Computed values

| Formula | Symmetry | System | Theory | Remark | Result |
|---|---|---|---|---|---|
| rhombohedral Pd3Au2In2Sn (11-20) surface | R3m | thickness t = 4.4 Å | HSE06 | doubtful: it includes the strain energy of another functional's geometry | surface energy per unit area 0.85 J/m² |
| monoclinic ZrTiGe2O8 | P2 | neutral germanium-site vacancy (V_{Ge}) (site 2 of 2), 24-atom host supercell | optB86b-vdW | - | total spin moment per cell 4 μB; maximum local spin moment 0.585 μB |
| tetragonal MgNi2Si2 | I4/mmm | - | r2SCAN | - | atomic volume 13.8 Å3/atom |
| WMo4Se10 | Cm | sheet, 2 layers | HSEsol | doubtful | EA 3.88 eV |
| monoclinic Mo2As3 (100) surface | P2_1/m | thickness t = 12.0 Å | r2SCAN | - | mean nearest-neighbour distance 2.488 Å; height difference between the highest and lowest nuclei in the film 9.727 Å; shortest interatomic distance 2.386 Å |
| CsAgBiCl6 | C2 | - | SevenNet-0 (machine-learned potential) | - | Hill-averaged shear modulus G_H 5.62 GPa; Young's modulus (Voigt–Reuss–Hill average) 14.58 GPa; VRH Poisson's ratio 0.297; longitudinal sound speed in the polycrystalline material 2.469 km/s; transverse wave speed c_T in a polycrystalline solid 1.327 km/s; Debye temperature from elastic constants 130.9 K |
| Hf2ZrTiSe8 | - | sulfur at the selenium position (S_{Se}) (site 2 of 4) in a sheet, 1-in-16 replacement | HSE06 | - | calculated maximum gap around the Fermi energy 1.048 eV; calculated electronic gap between occupied and empty levels 1.048 eV |
| Sc4AlInSi4 | P4/m | - | r2SCAN | - | transverse wave speed c_T in a polycrystalline solid 4.121 km/s; Debye temperature from elastic constants 518.1 K |